Crystal, Space group, Theory, Strongest IR peak position [cm^-1], Intensity of the strongest IR band [km/mol], Total integrated IR intensity [km/mol], max. polar LO freq. [cm^-1], experimental value
GaCuSeS, "I212121, #24", DFT (r2SCAN), 333, 154, 813, 354, -
NiAg2Sr2O2Se2, "I4/mmm, #139", r2SCAN and PBEsol+U, 325, 1213, 3993, 464, -
monoclinic ruthenium tetraphosphide, -, DFT (r2SCAN), 306, 354, 1365, 516, -
BaLa2Cr2TiO9, Cmmm, r2SCAN+U and HSE06, 337, 2727, 19532, 756, -
Ir2Ba5O10, "C2221, #20", PBEsol+U, 645, 2455, 13769, 701, -
NaSn2P3O12, "R-3, #148", DFT (r2SCAN), 1072, 3365, 13959, 1262, -
niobium tetrabromide (NbBr4), "C2/m, #12", r2SCAN+rVV10 and r2SCAN, 284, 221, 668, 323, -
monoclinic potassium hexabromotellurate, -, r2SCAN+rVV10 and r2SCAN, 184, 288, 1165, 223, -
24R-SiC, R3m, DFT (r2SCAN), 800, 1673, 2581, 978, SiC (phase not stated): zone-centre LO phonon = 29.15 THz
TaCrCa2O6, "C2/m, #12", r2SCAN+U and HSE06, 578, 1844, 11986, 807, -
BaMg2Al2N4, Cm, DFT (r2SCAN), 593, 1254, 9256, 775, -
VSrO3Cl, "Pnma, #62", DFT (r2SCAN), 289, 1972, 4481, 1041, -
FeVP2O8F2, "P-1, #2", r2SCAN+U and HSE06, 818, 4640, 21811, 1251, -
U2O(PO4)2, Cmce, r2SCAN+U and HSE06, 1117, 3284, 15777, 1250, -
FeTi2O5, Cmcm, r2SCAN+U and HSE06, 384, 2708, 11682, 860, -
monoclinic cesium lithium sulfate, -, DFT (r2SCAN), 1117, 780, 3442, 1216, -
K2CdSe2O6, "R-3m, #166", DFT (r2SCAN), 730, 2916, 4479, 822, -
KSe3, "C2, #5", r2SCAN+rVV10 and r2SCAN, 149, 59.6, 276, 261, -
TeSe3O, "P1, #1", r2SCAN+rVV10 and r2SCAN, 566, 702, 2603, 660, -
PbTeO3, P41, DFT (r2SCAN), 643, 1608, 4047, 761, -
VCu3Te3Se, "R3m, #160", DFT (r2SCAN), 299, 49.7, 169, 331, -
CuC3N3H4Br, P-1, r2SCAN+rVV10 and r2SCAN, 3216, 146, 1006, 3260, -
V5MgO12, "P1, #1", r2SCAN+U and HSE06, 667, 5801, 22989, 1041, -
CuCa2O2F2, "I4/mmm, #139", PBEsol+U, 602, 1340, 3409, 659, -
CrCa2N3, "P-1, #2", DFT (r2SCAN), 802, 1940, 5824, 941, -
BaYAgS3, P21/m, r2SCAN+rVV10 and r2SCAN, 181, 669, 2288, 309, -
W2NaRb3O8, "P-3m1, #164", DFT (r2SCAN), 834, 2192, 4660, 953, -
Ba3BPS7, "Pnma, #62", r2SCAN+rVV10 and r2SCAN, 851, 878, 4312, 870, -
scheelite-type samarium arsenate, -, DFT (r2SCAN), 783, 1646, 4213, 891, -
Sr3Te4O11, "P-1, #2", DFT (r2SCAN), 554, 1556, 11082, 794, -
orthorhombic lanthanum scandate, "Pnma, #62", DFT (r2SCAN), 323, 624, 5597, 653, -
SrBeF4, P21/c, DFT (r2SCAN), 788, 466, 1963, 956, -